First-principles data

At the r2SCAN level, PdAu2Ga8 in C2/m shows a width of hyperbolic range of 0.00 eV and a mean interband ε2 from 800 to 2500 nm of 64.

According to r2SCAN, Sc6C2Se3S in C2/m has a width of hyperbolic range of 0.33 eV and a mean interband ε2 from 800 to 2500 nm of 1.1.

According to r2SCAN+rVV10, gold aluminum bromide (AuAlBr5) in C2/c has a width of hyperbolic range of 1.21 eV and a mean interband ε2 from 800 to 2500 nm of 0.53.

According to r2SCAN, AgAu2Zn6 in C2/m has a width of hyperbolic range of 0.00 eV and a mean interband ε2 from 800 to 2500 nm of 30.

According to r2SCAN, the Sr-In-Sn compound Sr2InSn5 in Immm has a width of hyperbolic range of 0.00 eV and a mean interband ε2 from 800 to 2500 nm of 47.

According to r2SCAN, the Mg-Ag-Zn-Al compound Mg2Ag2Zn5Al in P4/mbm has a width of hyperbolic range of 0.00 eV and a mean interband ε2 from 800 to 2500 nm of 84.

According to r2SCAN, the Nb-V-W compound Nb3V2W2 in C2/m has a width of hyperbolic range of 0.00 eV and a mean interband ε2 from 800 to 2500 nm of 39.

At the r2SCAN level, the Ba-Ag-Zn compound Ba4Ag2Zn in I4/mmm shows a width of hyperbolic range of 0.00 eV and a mean interband ε2 from 800 to 2500 nm of 21.

At the r2SCAN level, the Ca-Cu-In compound Ca5CuIn4 in P4/mmm shows a width of hyperbolic range of 0.00 eV and a mean interband ε2 from 800 to 2500 nm of 19.

At the r2SCAN level, the Sc-Ni-Rh compound Sc5NiRh4 in P4/mmm shows a width of hyperbolic range of 0.00 eV and a mean interband ε2 from 800 to 2500 nm of 37.

According to r2SCAN, the La-Pt-Zn compound La2Pt4Zn5 in Fmmm has a width of hyperbolic range of 0.00 eV and a mean interband ε2 from 800 to 2500 nm of 41.

At the r2SCAN level, the Sr-Ni-Rh compound SrNi2Rh in R-3m shows a width of hyperbolic range of 0.00 eV and a mean interband ε2 from 800 to 2500 nm of 38.